formula & symmetry & system & method & remark & result & lab value \\
\hline
PtNiAl2 & - & (110)-oriented slab, thickness ≈ 8 Å, Ti substituted for the outermost Al & HSEsol & - & theoretical E_g 0.00 eV & - \\
L10 VIr & P4/mmm & Ru substituting for V, 1 in 16 & r2SCAN meta-GGA & - & energy of substitution 0.40 eV & - \\
CaAuBi & #36 & - & SG4 & doubtful: the average over energy may be far from the value at the Fermi level itself, and can even change the other way & electronic density of states near the Fermi level (within about 0.4 eV) 0.236 states/eV per atom & - \\
InAl3P3As & #25 & Ge incorporated on the P sublattice (site 3 of 3), site fraction 1/12 & LAK & doubtful: it includes the strain energy of another functional's geometry & energy of substitution 2.74 eV & - \\
Na3H2I(010) & #71 & 9.4 Å thick & HSE06 hybrid DFT & - & ionization potential (IP) 5.58 eV & - \\
TaMoIr2Co4 & Amm2 & Re substituting for Mo, 1 in 4 & r2SCAN meta-GGA & - & a 4.230 Å; lattice constant b 5.322 Å; lattice parameter c 9.123 Å; mean distance between the dopant and its 12 nearest neighbours 2.623 Å; relative change in volume per atom -0.171 % & - \\
AlAs & - & neutral native As interstitial, Al-rich case, periodic cell with 32 atoms & r2SCAN meta-GGA & - & energy of formation 5.08 eV & - \\
ordered inverse spinel Zn2TiO4 & - & - & HSE06 hybrid DFT & doubtful: it includes the strain energy of another functional's geometry & ΔE_f -2.28 eV atom⁻¹ & formation enthalpy -1649.8 kJ/mol (tetragonal, 298 K) \\